crystal & space group & case & method & remark & result \\
\hline
amorphous InGaZnO4 of low density (5.24 g/cm³) & - & O atom (bonded to 2 In and 1 Zn; 3.59 Å from the defect) at an O vacancy holding one H (charge -1; as H on metal; the missing O was bonded to 2 In and 2 Zn; nearest metals In at 1.7 Å, Zn at 1.8 Å, In at 2.1 Å, Zn at 2.3 Å and Ga at 3.4 Å) & r²SCAN & such values missed their lab check; a learned potential made the glass; it may ionize in a larger cell; metals trap two of the electrons, and in HSE06 such forms are almost never as stable as charge +1 & ¹⁷O C_Q 4.80 MHz; asymmetry parameter η of the electric field gradient tensor 0.49 \\
amorphous 2:2:1 indium-gallium-zinc oxide & - & O atom (bonded to 1 In, 1 Ga and 2 Zn at 1.87 to 2.47 Å), defect-free, melt-quenched sample 4 & r²SCAN & such values missed their lab check; a learned potential made the glass & ¹⁷O C_Q 3.83 MHz; asymmetry parameter η of the electric field gradient tensor 0.72 \\
interstitial O at the Σ9 (221)[1-10] symmetric tilt grain boundary in CsCl-type NiAl & - & one solute atom per 0.74 nm² & RPBE & not checked against measurements & segregation energy at the most stable site, relative to an interstitial site in bulk NiAl (negative = favourable) -1.77 eV \\
transformation of CH$_3$C(O)OOH plus Si(OH)(GeH$_3$)(SiH$_3$)$_2$ into CH$_3$COOH plus Si(OH)(GeH$_3$)(SiH$_3$)(OSiH$_3$) under aqueous conditions & - & 1 molar in pure water, molecules treated as undissociated, explicit solvent omitted & PBE0-D3(BJ)/SMD//B3LYP-D4 & checked against only a few measurements & ΔG$_{rxn}$ at 25 °C -491.8 kJ mol⁻¹ \\
amorphous In$_2$O$_3$ & - & In atom (bonded to 5 O; 2.82 Å from the defect) at interstitial H (charge -1; as a hydroxyl; nearest metals In at 2.6 Å, In at 2.7 Å, In at 2.8 Å, In at 2.9 Å and In at 3.0 Å) & HSE06 on r²SCAN geometries & such values missed their lab check, which had only other elements; a learned potential made the glass; metals trap two of the electrons, and in HSE06 such forms are almost never as stable as charge +1; includes a lasting rearrangement of the glass & ¹¹⁵In nuclear quadrupole coupling constant (C_Q) 220 MHz \\
the gas-phase reaction SiCl(CH3)3 + SiH(OSiH3)3 → Si(CH3)3(Si(OSiH3)3) + HCl & - & second reactant: a molecular model of a hydride; surface modeled: silica & transition-state theory with Eckart tunneling on r²SCAN-D4//ωB97X-D3(BJ) & not checked against measurements & log10 of the high-pressure-limit rate constant (cm³ molecule⁻¹ s⁻¹) at 100 °C -43.4; log10 of the high-pressure-limit rate constant (cm³ molecule⁻¹ s⁻¹) at 200 °C -37.3; log10 of the high-pressure-limit rate constant (cm³ molecule⁻¹ s⁻¹) at 300 °C -33.3; log10 of the high-pressure-limit rate constant (cm³ molecule⁻¹ s⁻¹) at 400 °C -30.4 \\
diamond cubic Si & Fd-3m & interstitial W, in the lowest form on its migration path & HSE06 & the same calculation in r2SCAN missed its lab check & defect relaxation volume for q = 0 2.4 Å3 \\
F on O's site in amorphous In-Ga-Zn oxide (In:Ga:Zn = 1:2:1) & - & at an O site originally bonded to Ga at 1.83 Å, In at 2.06 Å, Zn at 2.19 Å, Fermi level at the conduction band minimum, against ½F2 and ½O2 & r²SCAN & a learned potential made the glass; not checked against measurements; one site in one model; may include the glass's own relaxation; in a larger cell the conduction band may take its electrons; includes a lasting rearrangement of the glass & defect formation energy, q = -1 0.24 eV \\